Calculated properties

aqueous [Co(HO₂)(H₂O₂)(O₂)(H₂O)₃] complex, octahedral, quintet, ligand bound by 2 O and 1 OH, protonated at O ×2 and coordinated O; ligand, in any protonation state: peroxide by B3LYP-D4/C-PCM with 12 explicit outer waters (remark: a ligand is largely a radical, so the oxidation state is only formal) → Co–O(ligand) distance (mean) 2.037 Å, mean bond length from Co to the ligand's OH 2.327 Å, d_avg(Co–OH₂) 2.156 Å, no. of H-bonds donated to outer H₂O 6, number of H-bonds accepted by the solute from the outer waters 6